Calculated properties

r2SCAN meta-GGA gives a (110) slab of ScPd (about 9 Å thick, with Zr for the outermost Sc) an E_vac − EF of 2.88 eV.
r2SCAN meta-GGA gives a (110)-oriented surface of Rh₂ZnGe in Fm3̄m, no. 225 (6.3 Å film) an E_vac − EF of 4.76 eV.
BLYP predicts that a (111)-oriented surface of Ti₂Rh₆B in Fm3̄m, no. 225 (18.0 Å film) has a mean density of states in a window of roughly ±0.2 eV centred on EF of 0.783 states/eV per atom.
r2SCAN meta-GGA gives a (100) slab of Fe₅Pt₅Pd₂ (about 12 Å thick (on the ordered crystal's own axes), with Co for the outermost Fe) a mean density of states in a window of roughly ±0.2 eV centred on EF of 0.652 states/eV per atom, a spin polarization near the Fermi level of -39.59 % and a highest spin moment of any atom of 3.433 μB.